DFT results

Task: estimate the HSE06 result for SrZnSbH (R-3m).
Answer: calculated least direct gap 1.00 eV

Q: What does r²SCAN give for hexagonal Ca2BeSi3 (P6/mmm, No. 191)?
A: The net magnetic moment is 0.00 μB per atom.